Simulation summary

Calculations on gallium antimonide with GGA-PBEsol (remark: the host's gap nearly or wholly closes in this functional) yield a Ga–Sb stretching force constant for the 4 nearest Sb neighbors of 5.1 eV/Å².